Simulation summary

compound	symmetry	theory	result
SrAu2SiSe4	I222	SCAN+rVV10	hole eff. mass (directional harmonic avg.) 0.561 m_e
hexagonal TiNbCN	P$\bar{6}$m2, no. 187	BLYP	average DOS within approximately ±0.4 eV of the Fermi level 0.498 states/eV per atom